According to r2SCAN ΔSCF on r2SCAN+rVV10 geometries, a surface O atom (bonded to H and Zn, and to Sn of the adsorbate; donating an H bond to O; 0.5 Å above the adsorbate-free surface's top heavy atom) beside the adsorbed product of the step O-Sn(NMe2)3* + H2O → O-Sn(NMe2)2(OH)* + HNMe2 (earlier: Sn(NMe2)4 binds at O-H and loses NMe2 as HNMe2) on hydroxyl-covered wurtzite-type ZnO(0001) bearing 5.6 bridge-bonded OH groups per square nanometer (θ = 0.92 nm⁻²) (remark: its lab check passed, but had no case like this; the slab has an unscreened polarization field; the product may have lower forms) has a final-state contribution to the O 1s core-level shift relative to the substrate peak of 0.86 eV.